First-principles data

With DFT-r2SCAN, we obtain for Sr2Sc2O5 (C2/m) a calculated smallest direct gap of 4.395 eV.
Calculations on AlHfNbO6 (P42nm) with r²SCAN+rVV10 (remark: doubtful: it includes the strain energy of another functional's geometry) yield a formation energy of -3.40 eV per atom.